DFT results

CoSr₂AsN (space group P4/mmm, No. 123) | DFT (r2SCAN) | average Sr Bader charge: 1.41 e | average Co Bader charge: 0.30 e | average As Bader charge: -1.54 e | average N Bader charge: -1.58 e
ScAgNa₂I₆ (space group R3, No. 146) | r2SCAN+rVV10 | average Na Bader charge: 0.86 e | average Ag Bader charge: 0.36 e | average Sc Bader charge: 1.82 e | average I Bader charge: -0.65 e